{"compound": "Ga₄Mg", "space_group": "Cmmm", "method": "DFT-PBE", "B0 [GPa]": 49}
{"compound": "NiN₂H₆I₂", "space_group": "Imm2", "method": "r2SCAN+rVV10", "cell volume per atom [Å3/atom]": 15.4}